First-principles data

1. amorphous HfO2 film surface with an areal OH density of 6.7/nm², tetrakis(tert-butoxo)hafnium adsorbed on a full inhibitor layer of ethanol (bound by EtOH + OH* → C2H5O* + H2O; 5.9 per nm²), A = 1.19 nm² per cell: r2SCAN+rVV10 (remark: not checked against measurements; crowded by its periodic images; one patch of a glass that a learned potential made) molecular adsorption energy (negative if bound) -0.98 eV